An In atom (bonded to 5 O; 2.97 Å from the defect) at an O vacancy holding one H (charge -1; as H on metal; the missing O was bonded to 4 In; nearest metals In at 1.9 Å, In at 2.0 Å, In at 2.5 Å, In at 2.7 Å and Ga at 3.6 Å) in underdense amorphous InGaZnO4 of density 5.53 g/cm³ was studied in LAK on r2SCAN geometries (remark: such values missed their lab check, which had only other elements; a learned potential made the glass; metals trap two of the electrons, and in HSE06 such forms are almost never as stable as charge +1; includes a lasting rearrangement of the glass; the sign means little, as η is near 1), where its quadrupole coupling C_Q of ¹¹⁵In equals -287 MHz.